Simulation summary

formula, system, functional, remark, energy penalty for Sn as an interstitial or interstitialcy relative to its most stable state there [eV]
Sn diffusion along the coincidence interface of Cu(111) with Al-terminated α-Al2O3(0001), "matched at 13:4 surface cells, rotated by 13.9°, Al2O3 strained by -4.2% and -4.2%", RPBE, "the same calculation in r2SCAN missed its lab check; an idealized interface; metastable, as the host can rebuild around the defect; the cell's two interfaces act on each other across the thin layer", 0.95